ordered Hg0.75Zn0.25Au2O4 (P-4); Meep, on r2SCAN+rVV10 with the gap of HSE06; efficiency η of a metalens zone (λ = 633 nm) 76 %
B12 Ge2 Zn1 (Pnma); Meep, on r2SCAN+rVV10 with the gap of HSE06; efficiency η of a metalens zone (λ = 633 nm) 79 %